DFT results

We ran r2SCAN+rVV10 on orthorhombic As2Ba2Cd in Cmc2_1 and found that its DOS effective mass m_d* of the conduction band is 0.18 m₀, its effective density of states for electrons at T = 300 K is 1.9e+18 per cm³, its CB1–CB2 separation is 0.77 eV, its m_h* is 0.47 m₀, its hole DOS effective mass is 0.54 m₀ and its valence band effective density of states N_v at 300 K is 9.9e+18 per cm³.
We ran DFT (r2SCAN) on monoclinic AlCa2F8 in C2/m and found that its DOS effective mass m_d* of the conduction band is 12 m₀, its effective density of states for electrons at T = 300 K is 1e+21 per cm³, its m_h* is 18 m₀, its hole DOS effective mass is 18 m₀, its valence band effective density of states N_v at 300 K is 1.9e+21 per cm³ and its ΔE to next VB (same spin) is 0.01 eV.